DFT results

We ran r2SCAN meta-GGA on Ba3In2O6 (space group I4/mmm) ((110) in-plane biaxial strain of -1%) and found that its lowest zone-centre optic mode frequency (negative when imaginary) is 59.38 1/cm, its average high-frequency dielectric constant is 4.252 and its isotropically averaged refractive index n(λ → ∞) is 2.062.
We ran MACE-MPA-0 (machine-learned potential) on WMnAl (space group I4mm) (same cell size and shape as CrMnAl) and found that its lowest zone-centre optic mode frequency (negative when imaginary) is 209.4 1/cm.